Computed values

## ordered Sr0.8Ca0.2Te in I4/mmm
HSE06 + SOC results
intrinsic thermopower at 900 K with a scattering rate proportional to the density of states: -249 uV/K

## AgCu2SbS4 in I-42m
HSE06 + SOC results
intrinsic thermopower at 600 K with a scattering rate proportional to the density of states: -608 uV/K
intrinsic thermopower at 900 K with a scattering rate proportional to the density of states: -402 uV/K

## Zr2NiAs2 in P63/mmc
r²SCAN + SOC results
remark: The undoped crystal's own electrons and holes change the coefficient by 10 μV/K or more up to 10²¹ per cm³ at 300 K, up to 10²¹ at 600 K and up to 10²¹ at 900 K, and the second set's often at heavier doping and lower temperature too. Those values, of which some even have their sign reversed, hang on the overlap, and on giving electrons and holes the same relaxation time. r2SCAN can close a real gap. HSE06 gives these bands no gap
intrinsic thermopower at 600 K with a scattering rate proportional to the density of states: -2 uV/K
intrinsic thermopower at 900 K with a scattering rate proportional to the density of states: -4 uV/K

## Na3AuO2 in P42/mnm
r²SCAN + SOC results
remark: The holes are so heavy that they may hop rather than move in bands, which the calculation assumes
intrinsic thermopower at 900 K with a scattering rate proportional to the density of states: -1110 uV/K

## CuRhSnS4 in Imma
HSE06 + SOC results
intrinsic thermopower at 900 K with a scattering rate proportional to the density of states: -845 uV/K

## CaBi2O5 in Cmcm
HSE06 + SOC results
intrinsic thermopower at 300 K with a scattering rate proportional to the density of states: 6 uV/K
intrinsic thermopower at 600 K with a scattering rate proportional to the density of states: 6 uV/K
intrinsic thermopower at 900 K with a scattering rate proportional to the density of states: 5 uV/K

## Ag4TiSe4 in I-42m
r²SCAN + SOC results
remark: The undoped crystal's own electrons and holes change the coefficient by 10 μV/K or more up to 10¹⁸ per cm³ at 900 K, and the second set's often at heavier doping and lower temperature too. Those values hang on the gap, and on giving electrons and holes the same relaxation time. r2SCAN usually makes a gap too narrow. HSE06 gives these bands a gap of 1.92 eV
intrinsic thermopower at 600 K with a scattering rate proportional to the density of states: 175 uV/K

## Cs2CeCl6 in P-3m1
r²SCAN + SOC results
remark: The undoped crystal's own electrons and holes change the coefficient by 10 μV/K or more up to 10¹⁹ per cm³ at 900 K, and the second set's often at heavier doping and lower temperature too. Those values, of which some even have their sign reversed, hang on the gap, and on giving electrons and holes the same relaxation time. r2SCAN usually makes a gap too narrow. HSE06 gives these bands a gap of 3.09 eV; The electrons are so heavy that they may hop rather than move in bands, which the calculation assumes
intrinsic thermopower at 900 K with a scattering rate proportional to the density of states: 1093 uV/K

## BaPdAs2 in Cmcm
r²SCAN + SOC results
remark: The undoped crystal's own electrons and holes change the coefficient by 10 μV/K or more up to 10²¹ per cm³ at 300 K, up to 10²¹ at 600 K and up to 10²¹ at 900 K, and the second set's often at heavier doping and lower temperature too. Those values, of which some even have their sign reversed, hang on the overlap, and on giving electrons and holes the same relaxation time. r2SCAN can close a real gap
intrinsic thermopower at 300 K with a scattering rate proportional to the density of states: -7 uV/K

## Th2B2C3 in Pnnm
HSE06 + SOC results
intrinsic thermopower at 300 K with a scattering rate proportional to the density of states: -9 uV/K

## hexagonal Sb2Te
r²SCAN + SOC results
remark: The undoped crystal's own electrons and holes change the coefficient by 10 μV/K or more up to 10¹⁹ per cm³ at 300 K, up to 10²⁰ at 600 K and up to 10²⁰ at 900 K, and the second set's often at heavier doping and lower temperature too. Those values, of which some even have their sign reversed, hang on the gap, and on giving electrons and holes the same relaxation time. r2SCAN can close a real gap
intrinsic thermopower at 600 K with a scattering rate proportional to the density of states: 46 uV/K
intrinsic thermopower at 900 K with a scattering rate proportional to the density of states: 34 uV/K

## PtGeS3 in C2/m
r²SCAN + SOC results
intrinsic thermopower at 600 K with a scattering rate proportional to the density of states: -1042 uV/K

## IrS2 in Pnma
r²SCAN + SOC results
remark: The undoped crystal's own electrons and holes change the coefficient by 10 μV/K or more up to 10¹⁸ per cm³ at 600 K and up to 10²⁰ at 900 K, and the second set's often at heavier doping and lower temperature too. Those values hang on the gap, and on giving electrons and holes the same relaxation time. r2SCAN usually makes a gap too narrow. HSE06 gives these bands a gap of 1.11 eV
intrinsic thermopower at 300 K with a scattering rate proportional to the density of states: -304 uV/K
intrinsic thermopower at 600 K with a scattering rate proportional to the density of states: -15 uV/K
intrinsic thermopower at 900 K with a scattering rate proportional to the density of states: 81 uV/K

## Ni2Sc2O7 in Fd-3m
HSE06 + SOC results
intrinsic thermopower at 900 K with a scattering rate proportional to the density of states: -939 uV/K

## LaInS3 in Pnma
r²SCAN + SOC results
remark: The undoped crystal's own electrons and holes change the coefficient by 10 μV/K or more up to 10¹⁸ per cm³ at 900 K, and the second set's often at heavier doping and lower temperature too. Those values hang on the gap, and on giving electrons and holes the same relaxation time. r2SCAN usually makes a gap too narrow. HSE06 gives these bands a gap of 1.79 eV
intrinsic thermopower at 600 K with a scattering rate proportional to the density of states: -968 uV/K

## ZnAl4As4Se in R3m
HSE06 + SOC results
intrinsic thermopower at 900 K with a scattering rate proportional to the density of states: -548 uV/K